crystal; symmetry; functional; remark; net magnetization [μ_B/atom]
B1 AlP; -; r2SCAN+rVV10; -; 0.0
Li-Pt-Al compound Li3Pt6Al; Cmmm, orthorhombic; DFT-r2SCAN; -; 0.0
U-V-Ir compound U2VIr3; P6_3/mmc, hexagonal; DFT-r2SCAN; the magnetic order is undecided; 0.7
beryllium manganese aluminum oxide BeMnAl2O6; I4_1/amd, tetragonal; DFT-HSE06; -; 0.0
magnesium vanadium oxide MgV2O3; I4/mmm, tetragonal; r2SCAN+U; -; 0.0
CaIrO3F; Pca2_1, orthorhombic; DFT-r2SCAN; -; 0.0
ordered Sc0.6In0.4N; P-3m1, trigonal; DFT-r2SCAN; -; 0.0
calcium iron oxide CaFe2O4; P1, triclinic; DFT-r2SCAN; -; 0.0
hafnium iron phosphide HfFe4P2; P4_2/mnm, tetragonal; DFT-r2SCAN; -; 1.3
barium hafnium rhenium nitride Ba2HfReN5; Pbcn, orthorhombic; DFT-r2SCAN; -; 0.0
CaCoCrVSe6; P-1, triclinic; DFT-r2SCAN; the magnetic order is undecided; 0.4
bismuth iron oxide Bi2Fe2O7; Ima2, orthorhombic; DFT-r2SCAN; -; 0.0
strontium tungsten germanide SrW4Ge; I4/mmm, tetragonal; DFT-r2SCAN; -; 0.0
lithium beryllium phosphide LiBeP; P6_3mc, hexagonal; DFT-r2SCAN; -; 0.0
CaBiFeB2O7; Cmm2; DFT-r2SCAN; -; 0.0
rubidium iron oxide RbFeO2; P2_1, monoclinic; r2SCAN+U; -; 0.0